Simulation summary

Compound  Space group  System  Method  Remark  Result
Ni3CuMo2Ti6  I4mm, tetragonal  -  DFT-LDA  doubtful: it includes the strain energy of another functional's geometry  E_f -0.24 eV per atom
YZn2Al  R-3m  -  r2SCAN meta-GGA  -  mean atomic volume 19.4 Å³ per atom
SnHgLi2SSe3  Cm, monoclinic  -  v2-sregTM  -  harmonic mean of the directional hole effective masses 0.435 m₀
BSi2As  I-42d, tetragonal  +0.75% biaxial strain parallel to (001)  r2SCAN meta-GGA  -  E_strain 1.347 meV per atom; average in-plane normal stress (+ tensile, − compressive) 1.739 GPa
diplatinum silicide  Fm-3m, cubic  -  r2SCAN meta-GGA  -  compression modulus 232 GPa
In3SeS  P2/m, monoclinic  -  vdW-DF3-opt2  -  mean atomic volume 25.9 Å³ per atom
ordered In0.25Al0.75Se  P6_3mc, hexagonal  using the InAl3Te4 cell parameters  TASK  -  theoretical Eg 1.67 eV
Ca2HgGe  I4/mmm  -  MACE-MPA-0 (machine-learned potential)  doubtful  max. Γ phonon freq. (computed cell) 178.9 cm-1